DFT results

When the Ca-La-Mg-Ga compound CaLaMgGa (F$\bar{4}$3m, no. 216) is calculated with DFT (r2SCAN), the states at the Fermi level is 0.41 per eV per atom.